First-principles data

| formula | symmetry | system | functional | remark | result |
|---|---|---|---|---|---|
| second transition state for Si-N bond cleavage in the silicon nitride cluster model Si(NH2)3-NH2 by H3PO4 in water | - | 6 further explicit waters, etchant at 1 mol/L, associative path; at this point: Si-N breaks | ωB97M-V/SMD//B3LYP-D4 | - | Si-N WBO (bond to leaving group) 0.07; charge of the central Si in Knizia's intrinsic atomic orbital scheme 1.82 e; IAO charge on the leaving N -0.87 e |
| ferroelectric orthorhombic HfO2 | - | In_Hf center, charge +1, spin 1, about C1 symmetry, nucleus: In with 7 O at 2.06 to 2.44 Å, part of the defect, 2.33 Å from the atom with the most spin | r2SCAN on HSE06 geometries | a lower, rearranged state exists; the electron may be partly the host's own | NQCC of ¹¹⁵In -168 MHz; N↑ − N↓ in the atom's Voronoi cell -0.002 electrons |
| tetragonal HfSiO4 | I4_1/amd, #141 | As_i center | DD-RSH-CAM | - | shortest As–O bond length, q = +5 1.63 Å; shortest As–O bond length, q = +3 1.71 Å; shortest As–O bond length, q = +1 1.93 Å; shortest As–O bond length, q = -1 1.98 Å; shortest As–Si bond length, q = -3 2.20 Å; shortest As–Si bond length, q = -5 2.16 Å |
| amorphous In-Ga-Zn-O (In:Ga:Zn = 3:1:1) | - | In atom (bonded to 6 O; to 5 O without the defect; 2.91 Å from the defect) at interstitial H (charge -1; as a hydroxyl; nearest metals Zn at 2.4 Å, Zn at 2.7 Å, In at 2.7 Å, In at 2.9 Å and In at 2.9 Å) | DFT (r2SCAN) | not checked against measurements; a learned potential made the glass; metals trap two of the electrons, and in HSE06 such forms are almost never as stable as charge +1; includes a lasting rearrangement of the glass; without the cell's charged background, about 0.2 eV higher per unit of positive charge; with the core hole its sign may differ | initial-state ΔBE(In 1s) vs. the In mean in the defect-free film 0.11 eV; initial-state chemical shift of the In 1s XPS binding energy from the same atom's defect-free value 0.16 eV |
| InGaZnO4 | - | primary knock-on oxygen atom, layered, Ga/Zn-ordered structure, axes b < a < c, bonded to 3 In and 1 Zn, 182-atom cell at 0 K, kicked along [-0.74 1 -0.52], 51° from pointing at a bonded neighbour, on a line that passes 0.7 Å from the Ga atom 3.8 Å ahead, one trajectory after a recoil of 17.2 eV | r2SCAN molecular dynamics | may be off, as a trajectory didn't conserve energy well; may depend on the k-points and the cell's size | PE at 3.12 fs, referenced to the perfect lattice 1.04 eV; PE at 3.91 fs, referenced to the perfect lattice 1.55 eV; PE at 5.49 fs, referenced to the perfect lattice 2.67 eV; PE at 8.8 fs, referenced to the perfect lattice 4.50 eV; PE at 12.37 fs, referenced to the perfect lattice 5.83 eV; PE at 18.28 fs, referenced to the perfect lattice 8.34 eV |
| one Ta atom replacing one Al atom 5.7 Å under the Al-terminated (100) face of NiAl | - | - | RPBE on rescaled rev-vdW-DF2 geometries | the same calculation in rev-vdW-DF2 missed its lab check on pure metals; the clean slab may be magnetic | substitution energy of Ta for Al relative to bulk Ta and bulk Al 1.42 eV |
| H2 adsorbed on Rh(111) precovered with 2.5 Me-amd per nm² | - | 1.57 nm² cell, Me-amd: N,N'-dimethylacetamidinate | optB88-vdW//rev-vdW-DF2 | the same calculation in rev-vdW-DF2 missed its lab check on clean surfaces; it may split as it lands | chemisorption or physisorption energy (negative if bound) -0.29 eV |
| β-Ga2O3 | C2/m, #12 | Si_Ga–Li_Ga pair, in its lowest form at each charge | DFT (r2SCAN) | the supercell may bias an open shell's anisotropy; not checked against measurements | strain derivative of the formation energy in charge state 0 under tensile biaxial strain in the (001) plane 13 meV/%; strain derivative of the defect formation energy under uniaxial tension along [100], charge state 0 -19 meV/% |
| orthorhombic Ni2Si | Pnma, #62 | Ar diffusing interstitially, at rest Ar takes a site of Si and pushes that atom out, in the slowest direction, along [001] | r2SCAN + harmonic transition-state theory | not checked against measurements; the whole cell distorts with the interstitial, so it may depend much on the cell's size; the small cell strains the interstitial, raising its energy; the small cell strains the saddle, raising its energy; one hop wasn't confirmed by a DFT saddle, so a barrier may be higher; a lower path may have been missed; most of the impurity would be trapped at vacancies, so a measured diffusivity would be lower; reaching this path from the most stable site may cost more | base-10 logarithm of the diffusivity D (m²/s) at 100 °C -21.4; base-10 logarithm of the diffusivity D (m²/s) at 400 °C -15.0; base-10 logarithm of the diffusivity D (m²/s) at 800 °C -12.1; diffusion E_a (local Arrhenius slope, 400 °C) 1.05 eV; log10 D_0 (D_0 in m²/s, T = 400 °C) -7.2 |
| amorphous-phase SiO2, θ(F) = 4.1 nm⁻² | - | ligand transfer F* + AlCl2(CH3) → Cl* + AlFCl(CH3), which hands Cl to a top Si atom (originally bonded to 3 O and 1 F), 1.45 nm² cell | ωB97M-V//r2SCAN+rVV10 | not checked against measurements; one patch of a glass that a learned potential made; the surface is metastable, as it has a lower form | pre-reaction adsorption energy, negative for a bound state -0.87 eV; overall reaction energy, separated reactants to separated products 0.30 eV; reaction energy from the separated reactants to the adsorbed products, before desorption -0.77 eV; reaction energy of the product desorption step 1.08 eV |
| the reaction CCC* → C2* + C* on Al-terminated D023-ZrAl3(110) | - | - | harmonic transition-state theory on optB88-vdW//rev-vdW-DF2 | the same calculation in rev-vdW-DF2 missed its lab check on barriers; the surface itself rearranges | log₁₀ of the forward rate constant k_f (s⁻¹) at 200 °C -8.8; log₁₀ of the forward rate constant k_f (s⁻¹) at 300 °C -5.0; log₁₀ of the forward rate constant k_f (s⁻¹) at 400 °C -2.2; log10 of the site-normalized backward rate constant in s⁻¹ at unit coverages, 300 °C 5.9 |
| H-covered InN(0001) | - | reaction H* + H* → H2(g) (recombinative desorption) at two neighbouring top atoms (In-H and In-H), H on three top atoms in four, 1.30 nm² cell | RPBE//r2SCAN+rVV10 | r2SCAN+rVV10 missed its lab check on barriers | barrier height 1.12 eV |